First-principles data

α-In2Se3 bilayer whose upper layer (4-fold side up) shifts laterally from BaCcB to CbAaC over an AbBcA lower layer (4-fold side down), out-of-plane pressure of 1 GPa, stacking labeled bottom to top, anions in uppercase | rev-vdW-DF2 (remark: not checked against measurements; a layer's own planes slip at some shifts, so it may keep its form only by symmetry; sensitive to the choice of valence shells) | shear DW energy (FK model): 0.816 eV/nm | tensile domain wall energy (Frenkel-Kontorova model): 1.475 eV/nm | Frenkel–Kontorova soliton width for a tensile wall: 4.72 nm
CHC(C)O* on Ru(10-15) | rev-vdW-DF2 | net charge of the adsorbed species by Bader analysis: -1.25 e | adsorption-induced work function shift Δφ for a surface area of 1.35 nm² per adsorbate: 0.10 eV | upper end of the adsorbate's harmonic vibrational spectrum: 2898 cm-1
gas-phase dissociative ionization e⁻ + GaMe2(OMe) → GaMe2⁺ + OCH3 + 2 e⁻ | CCSD(T)//ωB97X-D3(BJ) (remark: not checked against measurements) | thermochemical threshold E_th(0 K): 10.17 eV
3C-SiC, I dopant on a C site, charge state +3, free-carrier scattering neglected | HSE06 (partly with r2SCAN force constants) + T-matrix and Boltzmann transport (remark: the same calculation in r2SCAN missed its lab check on dopants that give free carriers; the defect's scattering is probably a little low; may not be converged in the phonon mesh; from a small supercell, whose images affect the defect strongly) | defect concentration giving Δκ_L/κ_L,0 = −10% at 300 K: 1.4e+18 cm⁻³ | defect concentration giving Δκ_L/κ_L,0 = −50% at 300 K: 3.4e+19 cm⁻³
bond-breaking attack of water aided by F⁻ on the Si–Si bond of the Si model cluster Si(SiH3)F2-SiH3 in aqueous solution, 3 extra explicit H2O, [etchant] = 1 M, associative pathway | DLPNO-CCSD(T)/CBS//B3LYP-D4 plus ωB97M-V/SMD solvation (remark: this method missed its lab check) | largest free energy barrier at 25 °C measured from the reactants or any preceding on- or off-pathway minimum: 77.5 kJ/mol | log₁₀(k_TST/s⁻¹) per bond (25 °C, [etchant] = 1 M): -0.8
the aqueous cleavage of the Si-O bond of SiF3-OAs(OH)2 (a cluster model of arsenic-doped oxide) by acid hydrolysis with H3O⁺, 3 further explicit waters, etchant at 1 mol/L, associative path | LC-ωPBE-D3(BJ)/SMD//B3LYP-D4 (remark: this method missed its lab check; in ωB97M-V/SMD it lies below a neighboring minimum, so is no barrier from that side; probably too high, as the hydronium must stay beside the bond) | Gibbs free energy change at 25 °C from the isolated reactants to the third transition state (transfer of hydrogen): 43.8 kJ/mol
the gas-phase ion-pair formation e⁻ + ZnCl(OtBu) → Zn(OtBu)⁺ + Cl⁻ + e⁻ | ωB97M-V//ωB97X-D3(BJ) (remark: not checked against measurements) | thermochemical threshold E_th(0 K): 8.95 eV
ZrSiO4 (I41/amd), vacancy of O, charge -1, spin 1/2, about Cs symmetry, nucleus: Zr with 7 O at 2.21 to 2.37 Å, with the most spin | HSE06 (remark: hardly checked against measurements for such a metal; much of the isotropic part may be the PAW potential's error; the isotropic part is numerically unsure by about 3 MHz; the orbital term is left out, and may be large; the isotropic part lacks core polarization) | ⁹¹Zr isotropic hyperfine coupling constant: 137 MHz
the gas-phase ion-pair formation e⁻ + GeF3I → GeF3⁻ + I⁺ + e⁻ | B2GP-PLYP-D3(BJ)//ωB97X-D3(BJ) (remark: not checked against measurements) | thermochemical threshold E_th(0 K): 9.30 eV
GaN(0001)–Al2SiO5 interface structure, Ga atom (bonded to 4 N at 1.94 to 1.95 Å; 6.1 Å into the GaN from the interface at the Ga face (0001) of GaN) in a stack | HSE06 (remark: one small model of the interface) | q_IAO(Ga) in the ground state: 0.85 e
co-substituted B/Sc pair on two Ga sites at the 180° ferroelectric domain wall parallel to (10-10) in wurtzite GaN, IDB* (zigzag) domain wall, defect charge 0, positions (0.333, 0.667, 0) and (-0.333, 0.333, -0.5) in units of the non-polar parent lattice vectors, 99 Å² of wall per defect | r2SCAN+rVV10 (remark: not checked against measurements) | E_b to the domain wall (positive if attractive): 0.204 eV | unsigned energy difference of the defect between the two domains: 0.080 eV
the aqueous equilibrium [Si(OH)4] + C7H6O3 ⇌ [Si(C7H5O3)(OH)3] + H2O, ligand, in any protonation state: salicylate | ωB97M-V/SMD//B3LYP-D4 with no outer waters (remark: not checked against measurements, and ωB97M-V/SMD's mean absolute error on binding constants is 8.1 log units) | log K value for the reaction at 25 °C: -3.2 | Δ_rG⦵(25 °C): 18.0 kJ/mol
cubic Fe (Im-3m, cubic), interstitial C diffusion, ferromagnetic host, exposed to CH4 and H2 at 1 bar each, treated as a dilute solid solution with no compound precipitation | RPBE + harmonic transition-state theory (remark: this method missed its lab check on diffusivities) | log₁₀[Φ/(atoms m⁻¹ s⁻¹)] at 100 °C: -5.5 | log₁₀[Φ/(atoms m⁻¹ s⁻¹)] at 400 °C: 9.4
single gas-phase pair of neutral Br and Xe atoms, pair energy minus the sum of the isolated-atom energies, lowest state found | scalar-relativistic PBE0 (remark: not checked against measurements) | potential energy of interaction with the atoms 1.3 Å apart: 79.26 eV | potential energy of interaction with the atoms 1.4 Å apart: 55.17 eV | potential energy of interaction with the atoms 1.5 Å apart: 38.51 eV | potential energy of interaction with the atoms 1.6 Å apart: 27.06 eV | potential energy of interaction with the atoms 1.8 Å apart: 13.54 eV | potential energy of interaction with the atoms 2 Å apart: 6.597 eV
monoclinic HfO2 (P2_1/c, monoclinic), Lu dopant on a Hf site, total magnetic moment 2 μB for q = +1 and 1 μB for q = 0 | HSE06 (remark: the same atoms are lower as another defect; such values missed their lab check) | effective vibrational energy ħΩ of the charge +1 state along the +1/0 configuration coordinate: 25 meV | energy released on relaxing charge state 0 from the equilibrium geometry of charge state +1 to its own: 1.02 eV | Huang–Rhys factor in charge state 0, starting from the geometry of charge state +1: 29 | effective vibrational energy ħΩ of the charge 0 state along the +1/0 configuration coordinate: 28 meV | 0 K emission peak width (FWHM) for capture of a CBM electron by the +1 charge state: 0.45 eV
Si(100)-(2×1), with one Cl on each dimer atom, reaction Ge2H6 → GeH2(GeH3)* + H* (opening one of the surface's Si-Si bonds), 1.18 nm² cell, gas at 10 Pa | transition-state theory on r2SCAN+rVV10 (remark: this method missed its lab check on sticking probabilities; a lower path may exist; the product can fall back, so it assumes a further step that takes 1 s; with estimated vibrations) | log10 of the net rate per site in s⁻¹ at 150 °C, ignoring competing reactions: -23.2 | log10 of the net rate per site in s⁻¹ at 250 °C, ignoring competing reactions: -18.9 | log10 of the net rate per site in s⁻¹ at 350 °C, ignoring competing reactions: -17.6 | log10 of the net rate per site in s⁻¹ at 450 °C, ignoring competing reactions: -17.0